Computed values

Pb3SnSSe3 (space group P1) by HSE06 => lattice constant a 4.302 Å, lattice constant b 7.473 Å, lattice constant c 7.485 Å
ordered HfS1.75Se0.25 (space group Cm) by rVV10 => hole mass (harmonic mean over directions) 0.693 m_e
CuCdHgGaSe4 (space group C2) by PET-OMat-S (machine-learned potential) => volume 26.2 Å³ per atom
TaPt2, thin (001)-oriented layer, ca. 10 Å thick by PBEsol => lattice constant a 4.797 Å, lattice constant b 8.391 Å, mean distance to the nearest neighbour 2.663 Å, height between the outermost atoms 6.986 Å
Ti3WNi2 (space group P4/mmm) by PBEsol => bulk modulus 179 GPa
LaInAl (space group P31m), V_{In}⁰, 27 atoms per supercell by r2SCAN+SOC => density of states within about 0.4 eV of the Fermi level 0.594 states/eV per atom
Sr2Ag, thin (101)-oriented layer, thickness of about 10 Å, with substitution of the outermost Sr by La by HSE06 => density of states within about 0.2 eV of the Fermi level 0.854 states/eV per atom
TaNbGe (space group Pnma), (001) surface, 16.9 Å thick film by HSE06 => work function 4.22 eV
ZrTaIr2 (space group P4/mmm) by r²SCAN => lattice constant a 2.991 Å, lattice constant c 7.523 Å
Ta3W4Cr (space group P4/mmm) by PBEsol => lowest optical phonon at the zone centre (negative if imaginary) 55.37 cm⁻¹
Zn2Al3 (space group P-3m1) by PBEsol => density of states within about 0.4 eV of the Fermi level 0.362 states/eV per atom
VW3N4 (space group Pmm2), C_{i}⁰, 32 atoms per supercell by EV93 => density of states within about 0.4 eV of the Fermi level 0.444 states/eV per atom
Y4As3Te (space group P6_3/mmc), I_{Te}, substitution level 1/6 by HSE06 (remark: doubtful: it includes the strain energy of another functional's geometry) => substitution energy 1.24 eV
ordered Cd0.5Hg0.5S (space group R3m), Cu_{Hg}, substitution level 1/7 by PBEsol (remark: doubtful) => net spin moment of the cell 0.399 μB, largest spin moment on one atom 0.103 μB
Rb3KCu2P2 (space group Pm), Ba substituting for K, 1 in 6 by BEEF-vdW (remark: doubtful) => net spin moment of the cell 0.249 μB, largest spin moment on one atom 0.012 μB
Bi2Si3O9 (space group P6_3/m), Se_{O} (next to 2 Si), substitution level 1/18 by revTPSS => theoretical widest gap near the Fermi level 3.115 eV, theoretical gap between filled and empty levels 3.115 eV
HfTiMoPd (space group P4mm), (110) surface, 4.6 Å thick film by r2SCAN+rVV10 => theoretical band gap 0.00 eV
CuAuF5 (space group C2/c), O substituting for F (next to 1 Au), 1 in 20 by LDA+U => net spin moment of the cell 5 μB, largest spin moment on one atom 0.790 μB
Zr2FePtSb2 (space group I-42d), neutral Pt vacancy, 24-atom cell, from the pure elements by SCAN (remark: doubtful: it includes the strain energy of another functional's geometry) => formation energy 3.34 eV
Mg14InBi (space group P4/mmm) by SCAN => density of states within about 0.4 eV of the Fermi level 0.406 states/eV per atom
Ga2Al3BSb4As2 (space group Cm) by r²SCAN => hole mass (harmonic mean over directions) 0.157 m_e, energy of mixing from Ga2Al3BAs6 and Ga2Al3BSb6 in the Cm structure 26.96 meV/atom
SrAgO2 (space group C2/m) by r²SCAN => lattice constant a 7.242 Å, lattice constant b 9.522 Å, lattice constant c 3.591 Å, density 6.102 g/cm³, mean distance to the nearest neighbour 2.175 Å, β of the conventional cell 90.71 °
1T-zirconium ditelluride by r2SCAN+D3(BJ) => lattice constant a 3.985 Å, lattice constant c 6.705 Å; vs lab value: a = 3.95 Å (CdI2 type)
Mg4Al7Ge (space group C2), middle dopant pair by PBEsol (remark: doubtful) => interaction energy of the pair (negative for attraction) 0.050 eV
Mg2PdAu6 (space group C2/m), (010) surface, 7.9 Å thick film by r²SCAN => surface energy 1.21 J/m²
hexagonal Ni3Sn, Be_{Sn}, substitution level 1/6 by r2SCAN+SOC => substitution energy 0.59 eV
PdAsS (space group P2_13), (001) surface, 8.9 Å thick film by r²SCAN => mean distance to the nearest neighbour 2.327 Å, distance between the film's outermost nuclei 7.357 Å, shortest distance between two atoms 2.230 Å
Sc3Fe8Ga (space group Cm), Pt_{Fe} (site 1 of 4), substitution level 1/24 by r2SCAN+rVV10 => density of states within about 0.4 eV of the Fermi level 0.670 states/eV per atom, spin polarisation near the Fermi level -33.77 %, net spin moment of the cell 46.56 μB, largest spin moment on one atom 2.590 μB
γ-indium monoselenide (space group R3m), W_{In} (site 2 of 2), substitution level 1/14 by HSE06+D3(BJ) (remark: doubtful: the moment doesn't fit the electron count, so bands are partly filled on this k-mesh) => theoretical widest gap near the Fermi level 0.746 eV, theoretical gap between filled and empty levels 0.000 eV, net spin moment of the cell 1.25 μB, largest spin moment on one atom 1.006 μB; vs lab value: undoped InSe (γ, R3m): band gap 1.25 eV (single crystal, 298 K, PL peak energy, exfoliated multilayer flake about 20 nm thick, photoluminescence)
LaInZnTe3 (space group P2_1/m) by r²SCAN => volume 35.9 Å³ per atom
ordered In0.375Ga0.625P0.25As0.75 (space group P1), Si_{In} (site 3 of 3), substitution level 1/6 by r²SCAN => lattice constant a 4.076 Å, lattice constant b 9.120 Å, lattice constant c 10.77 Å, mean distance from the doped site to its 4 nearest neighbours 2.376 Å, change in volume per atom -1.031 %
Lu2Si2O7 (space group P21/c), (010) surface, 15.9 Å film by r²SCAN => ionization energy 7.01 eV